Computed values

LDA predicts that Mg2Ga2S2Se3 (P-3m1) has a formation energy of -1.01 eV per atom.